First-principles data

Q: What does r²SCAN give for SrTiO3 in R3m (remark: doubtful: it includes the strain energy of another functional's geometry)?
A: The energy relative to the P4mm structure is -0.460 meV/atom.

Task: estimate the GGA-PBEsol result for cubic PbHfO3.
Answer: energy relative to the P4mm structure 23.77 meV/atom

Q: What does SCAN give for AgIn in R-3m (remark: doubtful: it includes the strain energy of another functional's geometry)?
A: The energy relative to the P4mm structure is -2.46 meV/atom.